Formula & Symmetry & Functional & Remark & Maximum theoretical power conversion efficiency (PCE) of a solar absorber layer 30 nm thick [%] & Linear absorption coefficient at a wavelength of 589 nm [per μm] \\
\hline
tetragonal KAuCl₃ & I4/m, No. 87 & r2SCAN+rVV10 with independent particles and HSE06's gap & on HSE06's gap & 16.2 & 30.81 \\